Calculated properties

| Formula | Symmetry | Theory | Result |
|---|---|---|---|
| ordered GaTe0.25S0.75 | P3m1 | PBEsol+D3(BJ) | shear modulus (Hill average) 23.50 GPa; Young's modulus (Hill average) 58.73 GPa; elastic constant C11 97.60 GPa; elastic constant C12 29.02 GPa; elastic constant C13 15.42 GPa; elastic constant C33 55.14 GPa |
| RbSc2Cl7 | Cmmm | PET-MAD-S 1.6 (machine-learned potential) | shear modulus (Hill average) 20.01 GPa; Young's modulus (Hill average) 51.38 GPa; Poisson's ratio (Hill average) 0.284; longitudinal speed of sound in a polycrystal 4.998 km/s; transverse speed of sound in a polycrystal 2.747 km/s; elastic Debye temperature 305.7 K |
| RuPdNi2Si2 | P4mm | MACE-MPA-0 (machine-learned potential) | shear modulus (Hill average) 69.35 GPa; Young's modulus (Hill average) 185.7 GPa; elastic constant C11 228.6 GPa; elastic constant C12 190.5 GPa; elastic constant C13 141.2 GPa; elastic constant C33 327.0 GPa |
| LaYRhGe | Amm2 | PET-MAD-S 1.6 (machine-learned potential) | shear modulus (Hill average) 30.34 GPa; Young's modulus (Hill average) 79.95 GPa; Poisson's ratio (Hill average) 0.317; longitudinal speed of sound in a polycrystal 4.013 km/s; transverse speed of sound in a polycrystal 2.076 km/s; elastic Debye temperature 240.6 K |
| In3BP3As | R3m | SevenNet-0 (machine-learned potential) | shear modulus (Hill average) 17.34 GPa; Young's modulus (Hill average) 47.27 GPa; elastic constant C11 76.66 GPa; elastic constant C12 50.08 GPa; elastic constant C13 37.88 GPa; elastic constant C33 115.2 GPa |
| Cs4Na4PoTe3 | I4mm | PET-MAD-S 1.6 (machine-learned potential) | shear modulus (Hill average) 7.67 GPa; Young's modulus (Hill average) 19.70 GPa; highest zone-centre vibration of the computed cell 181.0 cm⁻¹; energy of mixing from CsNaPo and CsNaTe in the P4/nmm structure 0.450 meV/atom; Poisson's ratio (Hill average) 0.283; longitudinal speed of sound in a polycrystal 2.477 km/s |
| Cd3ZnTeS3 | Pmm2 | MACE-MPA-0 (machine-learned potential) | shear modulus (Hill average) 16.12 GPa; Young's modulus (Hill average) 43.50 GPa; highest zone-centre vibration of the computed cell 255.9 cm⁻¹; energy of mixing from Cd3ZnS4 and Cd3ZnTe4 in the Pmm2 structure 23.55 meV/atom; Poisson's ratio (Hill average) 0.349; longitudinal speed of sound in a polycrystal 3.798 km/s |
| MgBi2HfO6 | R3 | DFT (PBEsol) | shear modulus (Hill average) 45.75 GPa; Young's modulus (Hill average) 119.4 GPa; elastic constant C11 199.7 GPa; elastic constant C12 109.0 GPa; elastic constant C13 50.05 GPa |